Within r²SCANh, orthorhombic perovskite calcium hafnate is found to have a calculated least direct gap of 5.94 eV, a calculated band gap with spin-orbit coupling of 5.88 eV, a density of 7.00 g/cm³ and an energy above competing phases of -38 meV/atom.

Within HSE06, cubic antiperovskite lithium oxybromide is found to have a calculated least direct gap of 5.88 eV.

Bi4Te3Se3 (R3m) was studied in HSE06, where its calculated least direct gap equals 0.68 eV.

MgCdTe2 (P-4m2) was studied in HSEsol, where its calculated least direct gap equals 2.29 eV, its calculated band gap with spin-orbit coupling equals 1.99 eV, its density equals 4.84 g/cm³ and its energy above competing phases equals 3 meV/atom.

RuSn (P213) was studied in HSE06, where its calculated least direct gap equals 0.54 eV and its calculated band gap with spin-orbit coupling equals 0.34 eV.

TiNb2O6 (P42nm) was studied in HSE06, where its calculated least direct gap equals 0.80 eV and its calculated band gap with spin-orbit coupling equals 0.78 eV.

Within HSE06, La2SnO5 (Pnma) is found to have a calculated least direct gap of 4.63 eV.

Within r²SCAN+U, Rb2NaVOF5 (I4mm) is found to have a calculated least direct gap of 2.34 eV and a calculated band gap with spin-orbit coupling of 2.34 eV.

Within HSE06, Ba3Sn2 (P43212) is found to have a calculated least direct gap of 0.92 eV and a calculated band gap with spin-orbit coupling of 0.71 eV.

cubic disodium tungstate was studied in HSE06, where its calculated least direct gap equals 6.76 eV.

Ca3SbBO3 (P63/mmc) was studied in HSE06, where its calculated least direct gap equals 3.23 eV and its calculated band gap with spin-orbit coupling equals 2.72 eV.

Y2IrO6 (P21/c) was studied in HSE06, where its calculated least direct gap equals 1.85 eV and its calculated band gap with spin-orbit coupling equals 1.74 eV.